Within r²SCAN+rVV10, Nb$_{4}$SiTe$_{4}$ (P4/mcc, No. 124) is found to have a theoretical density of 5.66 g/cm³, an energy above the convex hull of competing phases of 19 meV per atom, an atomisation energy per atom of 5.35 eV/atom and an electronic density of states at the Fermi level N(E$_{F}$) of 0.17 per eV per atom.
Within r²SCAN+rVV10, MnNiAs (P4/nmm) is found to have a theoretical density of 7.59 g/cm³, an energy above the convex hull of competing phases of -46 meV per atom, an atomisation energy per atom of 4.23 eV/atom and an electronic density of states at the Fermi level N(E$_{F}$) of 0.50 per eV per atom.
CuBiS$_{2}$ (Pnma, No. 62) was studied in PBE, where its theoretical density equals 6.20 g/cm³, its energy above the convex hull of competing phases equals -9 meV per atom and its atomisation energy per atom equals 3.33 eV/atom. When it is measured, the density is 6.429 g/cm³ (emplectite, calculated from X-ray cell).
Within r²SCAN, Pb$_{5}$Cs$_{4}$ (I4, No. 79) is found to have a theoretical density of 5.55 g/cm³, an energy above the convex hull of competing phases of 49 meV per atom and an atomisation energy per atom of 2.20 eV/atom.